## Zr2Pt2BeSi [Pmn21], no spin
DFT (r2SCAN) results
atomic volume: 16 Å^3/atom

## GaHfTaO6 [P312, No. 149]
r2SCAN+rVV10 results
atomic volume: 11 Å^3/atom

## AgMo2O6 [Pmmn, No. 59]
DFT (r2SCAN) results
atomic volume: 14 Å^3/atom

## V3IrC [Pm-3m]
DFT (r2SCAN) results
atomic volume: 12 Å^3/atom

## CsRh3PbSe2 [R-3m, No. 166]
DFT (r2SCAN) results
atomic volume: 28 Å^3/atom

## MgBe5N4 [P21/m]
DFT-PBE results
atomic volume: 7 Å^3/atom

## Lu3Zn3Ge2SbO14 [P321, No. 150]
hybrid DFT (HSE06) results
atomic volume: 12 Å^3/atom

## InHf2SbO8 [P2, No. 3]
r2SCANh results
atomic volume: 12 Å^3/atom

## Be3PN [Imma, No. 74]
DFT (r2SCAN) results
atomic volume: 9 Å^3/atom

## CaNi5GaSi2 [Cmcm, No. 63]
DFT (r2SCAN) results
atomic volume: 14 Å^3/atom

## HfOSe [P213, No. 198]
r2SCAN+rVV10 results
atomic volume: 16 Å^3/atom

## CrCo2B4 [Immm, No. 71]
DFT-PBE results
atomic volume: 8 Å^3/atom